the gas-phase reaction Mg(iPr)2 → Mg(iPr) + iPr by PBE0-D3(BJ) → Mg-C bond length to the leaving ligand in the reactant 2.119 angstrom, total WMBO to the leaving ligand 0.47, relaxed force constant of the breaking bond 140 N/m, Bader charge of the leaving ligand in the reactant -0.76 e, electronic dissociation energy to frozen fragments 236 kJ mol⁻¹